DFT results

When Li2Al2SeS3 (space group C2) is calculated with r²SCAN, the mean electronic relative permittivity is 4.150 and the long-wavelength refractive index (mean over directions) is 2.037.

When Mg3Zn3S2Te3Se (space group Cm) is calculated with r²SCAN, the mean electronic relative permittivity is 5.601 and the long-wavelength refractive index (mean over directions) is 2.367.